Calculated properties

PBEsol ΔSCF on r²SCAN+rVV10 geometries run on α-cristobalite SiO2(101) slab with single (Q3) silanols at a coverage of 4.9 nm⁻², surface O atom (bonded to H and Si, and to Sn of the adsorbate; donating an H bond to O; level with the adsorbate-free surface's top heavy atom) beside the adsorbed product of the step Sn-O-H* + HfCl4 → Sn-O-HfCl3* + HCl (earlier: SnCl4 binds at O-H and loses Cl as HCl, then H2O replaces the grafted group's Cl with OH, releasing HCl (three times)), coverage 0.61 per nm² (remark: its lab check passed, but had no case like this; the product may have lower forms) finished: O 1s XPS peak position on a binding-energy scale zeroed at the adsorbate-free surface's vacuum level and calibrated with one measured line = 539.70 eV, ΔEB(O 1s) relative to the substrate line = 1.76 eV